r²SCAN+rVV10 gives a free-standing (111) film of 10 cation layers cut from polar orthorhombic (Pca21) HfO2 (polar axis c, with 1 × (OH⁻ added on the positive face and H⁺ added on the negative face) per 45 Å² cell) (remark: not checked against measurements) a surface stress along the cell's 7.11 Å edge (positive if tensile) of 5.73 N/m, a surface stress perpendicular to the cell's 7.11 Å edge (positive if tensile) of 3.12 N/m and a magnitude of the shear surface stress along the cell's 7.11 Å edge of 0.08 N/m.